{"compound": "hexagonal lutetium sesquioxide", "method": "hybrid DFT (HSE06)", "calculated Eg (direct) [eV]": 5.594, "experiment": "Lu2O3 (cubic, Ia-3): band gap 5.8 eV"}